DFT results

| crystal | space group | case | theory | result |
|---|---|---|---|---|
| HfTa$_{2}$MoC$_{4}$ | I-4m2 | neutral missing Hf atom, cell size N$_{atoms}$ = 32 | PBEsol | electronic density of states near the Fermi level (within about 0.4 eV) 0.265 states/eV per atom |
| CaMnRuSi$_{2}$ | I-4m2 | Al atom occupying a Si lattice site, 1-in-10 replacement | r2SCAN | electronic density of states near the Fermi level (within about 0.4 eV) 0.491 states/eV per atom; near-E$_{F}$ spin polarization -16.31 %; total magnetization of the cell 13.94 μ_B; maximum local spin moment 3.252 μ_B |
| TiRh$_{2}$Si | I4/mmm | neutral Ti-on-Rh antisite, cell size N$_{atoms}$ = 32 | PBEsol | electronic density of states near the Fermi level (within about 0.4 eV) 0.499 states/eV per atom |
| CaMg$_{2}$Cu$_{2}$ | I4/mmm | Zn atom occupying a Cu lattice site, 1-in-10 replacement | mBEEF | electronic density of states near the Fermi level (within about 0.4 eV) 0.450 states/eV per atom |